DFT results

Q: What does PET-OMat-S (machine-learned potential) give for ScAg2 (I4/mmm) (+0.5% uniaxial strain along [110])?
A: The volume is 19.0 A^3/atom.

Q: What does DFT (PBE) give for Nb6WC2O5 (P3m1) (on the lattice of Nb6WC2N5)?
A: The calculated electronic band gap is 0.00 eV.

Task: estimate the DFT-LDA result for a sheet of Cd2AsI (on the lattice of Cd2AsBr) (remark: doubtful).
Answer: conduction band minimum below the vacuum level 3.72 eV

Task: estimate the DFT (PBEsol) result for ordered CuSe0.5Te0.5 (P-6m2) (+0.8% uniaxial strain along [0001]).
Answer: DOS near E_F (about ±0.2 eV) 0.543 states/eV per atom, average band velocity magnitude at E_F 6.805 10⁵ m/s, total energy per atom referenced to zero strain 0.261 meV per atom and uniaxial stress (+ tensile, − compressive) 0.498 GPa

Q: What does MACE-MPA-0 (machine-learned potential) give for a sheet of Sb (-1% biaxial strain in its plane)?
A: The total energy per atom referenced to zero strain is 1.819 meV per atom and the mean normal membrane stress (tension positive) is -0.557 N/m.

Task: estimate the PBE+D3(BJ) result for WMo3S5Se3 (Cm) (+0.75% biaxial strain in the (100) plane).
Answer: total energy per atom referenced to zero strain 1.644 meV per atom and mean in-plane normal stress in the tension-positive convention 1.904 GPa

Q: What does r2SCAN meta-GGA give for cubic CsGeBr3 (Pm-3m)?
A: The effective mass of electrons is 0.13 m_e.

Q: What does WC give for ordered Na0.5Li0.5S (P3m1) (+1.5% biaxial strain in the (0001) plane)?
A: The calculated electronic band gap is 1.18 eV.

Q: What does DFT-LDA give for ordered Si0.5Ge0.25Sn0.25 (R3m) (-1.5% biaxial strain in the (10-10) plane)?
A: The DOS near E_F (about ±0.2 eV) is 0.058 states/eV per atom.

In experiments on Si0.5Ge0.5 (alloy, amorphous), the optical gap is 1.45 eV (film, hydrogenated a-Si,Ge:H, about 50 at.% Ge, glow discharge, Tauc plot).
Task: estimate the DFT-LDA result for ordered Si0.5Ge0.5 (P-3m1).
Answer: calculated electronic band gap 0.36 eV

Q: What does rigid-ion Morse (force field) give for ZrGe3O8 (Immm)?
A: The volume is 10.3 A^3/atom.

Q: What does DFT (PBEsol) give for RhCo (R-3m) (+2% uniaxial strain along [11-20])?
A: The DOS near E_F (about ±0.2 eV) is 1.520 states/eV per atom, the average band velocity magnitude at E_F is 3.406 10⁵ m/s, the degree of spin polarisation around E_F is -30.58 % and the maximum local spin moment is 1.887 μ_B.